Within r2SCAN+U, the H$_\text{i}$ defect in CaCeAlO$_{4}$ (I4mm, no. 107) (remark: may include the filling of a band) is found to have a single-atom hydrogen binding energy in the host of -1.18 eV.
Within r2SCAN, the H$_\text{i}$ defect in MnBe$_{2}$P$_{2}$ (P-3m1, no. 164) is found to have a single-atom hydrogen binding energy in the host of -1.42 eV, a relaxation volume of one H interstitial of 2.4 Å³ and a change in total magnetic moment of the cell on adding one H atom of 0.06 Bohr magnetons.
The H$_\text{i}$ defect in PdAu$_{17}$Al$_{36}$ (P4/mmm, no. 123) was studied in r2SCAN, where its single-atom hydrogen binding energy in the host equals -0.65 eV, its relaxation volume of one H interstitial equals 2.4 Å³ and its change in total magnetic moment of the cell on adding one H atom equals 0.00 Bohr magnetons.
Within r2SCAN, interstitial H in NiCu2Al3 (R-3m) is found to have a single-atom hydrogen binding energy in the host of -0.45 eV, a relaxation volume of one H interstitial of 1.8 Å³ and a change in total magnetic moment of the cell on adding one H atom of 0.00 Bohr magnetons.